{"compound": "gas-phase ion-pair process e⁻ + Co(CO)2(NO) → Co(CO)2⁺ + NO⁻ + e⁻", "method": "B2GP-PLYP-D3(BJ)//ωB97X-D3(BJ)", "remark": "not checked against measurements", "reaction threshold energy from thermochemistry at 0 K [eV]": 8.21}
{"compound": "gas-phase dissociative electron attachment e⁻ + C2HF3 → CF2=CH⁻ + F", "system": "parent molecule: trifluoroethylene", "method": "r²SCAN-D4//ωB97X-D3(BJ)", "remark": "not checked against measurements", "reaction threshold energy from thermochemistry at 0 K [eV]": 3.27}
{"compound": "gas-phase ion-pair formation e⁻ + SnEt3Cl → SnEt2Cl⁻ + C2H5⁺ + e⁻", "method": "ωB97M-V//ωB97X-D3(BJ)", "remark": "not checked against measurements", "reaction threshold energy from thermochemistry at 0 K [eV]": 8.44}
{"compound": "gas-phase dissociative electron attachment e⁻ + Zn(nPr) → Zn + nPr⁻", "method": "PBE0-D3(BJ)//ωB97X-D3(BJ)", "remark": "not checked against measurements", "reaction threshold energy from thermochemistry at 0 K [eV]": 0.69}
{"compound": "gas-phase dissociative electron attachment e⁻ + InH2(OEt) → InH2 + OEt⁻", "method": "B2GP-PLYP-D3(BJ)//ωB97X-D3(BJ)", "remark": "not checked against measurements", "reaction threshold energy from thermochemistry at 0 K [eV]": 1.78}
{"compound": "gas-phase dissociative electron attachment e⁻ + ZrCl3(StBu) → ZrCl2(StBu)⁻ (rearranged) + Cl", "method": "B2GP-PLYP-D3(BJ)//ωB97X-D3(BJ)", "remark": "not checked against measurements; a ground state's spin is unsure", "reaction threshold energy from thermochemistry at 0 K [eV]": 3.77}
{"compound": "gas-phase electron-impact dissociative ionization e + TeO(OH) → Te(OH)⁺ + O + 2e", "method": "ωB97M-V//ωB97X-D3(BJ)", "remark": "not checked against measurements", "reaction threshold energy from thermochemistry at 0 K [eV]": 12.31}
{"compound": "the gas-phase dissociative electron attachment e⁻ + LaCl → La + Cl⁻", "method": "CCSD(T)//ωB97X-D3(BJ)", "remark": "not checked against measurements; includes a large, rough spin-orbit shift; a ground state's spin is unsure; spin-contaminated; an atom's spin-orbit lowering may be too small", "reaction threshold energy from thermochemistry at 0 K [eV]": 1.47}
{"compound": "the gas-phase dissociative electron attachment e⁻ + Ti(OiPr) → Ti⁻ + OiPr", "method": "B2GP-PLYP-D3(BJ)//ωB97X-D3(BJ)", "remark": "not checked against measurements; a ground state's spin is unsure", "reaction threshold energy from thermochemistry at 0 K [eV]": 4.05}
{"compound": "dissociative electron capture by gaseous SiO2 to give SiO + O⁻", "method": "ωB97M-V//ωB97X-D3(BJ)", "remark": "not checked against measurements", "reaction threshold energy from thermochemistry at 0 K [eV]": 2.77}
{"compound": "the gas-phase ion-pair formation e⁻ + CoCl2(NHMe2) → CoCl(NHMe2)⁺ + Cl⁻ + e⁻", "method": "B2GP-PLYP-D3(BJ)//ωB97X-D3(BJ)", "remark": "not checked against measurements", "reaction threshold energy from thermochemistry at 0 K [eV]": 7.24}
{"compound": "appearance of F⁺ from gaseous AsF2Cl under electron impact (co-products: AsFCl + 2 e⁻)", "method": "CCSD(T)//ωB97X-D3(BJ)", "remark": "not checked against measurements", "reaction threshold energy from thermochemistry at 0 K [eV]": 22.12}
{"compound": "the gas-phase dissociative electron attachment e⁻ + SiHF2I → SiHFI⁻ + F", "method": "CCSD(T)//ωB97X-D3(BJ)", "remark": "not checked against measurements", "reaction threshold energy from thermochemistry at 0 K [eV]": 4.33}
{"compound": "gas-phase dissociative electron attachment e⁻ + c-C3H6 → C3H5⁻ (SMILES [CH]1CC1) + H", "system": "parent molecule: cyclopropane", "method": "PBE0-D3(BJ)//ωB97X-D3(BJ)", "remark": "not checked against measurements", "reaction threshold energy from thermochemistry at 0 K [eV]": 4.26}
{"compound": "gas-phase dissociative ionization e⁻ + Zr(OMe)4 → Zr(OMe)3 + OCH3⁺ (rearranged) + 2 e⁻", "method": "PBE0-D3(BJ)//ωB97X-D3(BJ)", "remark": "not checked against measurements", "reaction threshold energy from thermochemistry at 0 K [eV]": 12.01}
{"compound": "gas-phase ion-pair formation e⁻ + InMe2(OSiH3) → InMe(OSiH3)⁺ + CH3⁻ + e⁻", "method": "B2GP-PLYP-D3(BJ)//ωB97X-D3(BJ)", "remark": "not checked against measurements", "reaction threshold energy from thermochemistry at 0 K [eV]": 9.32}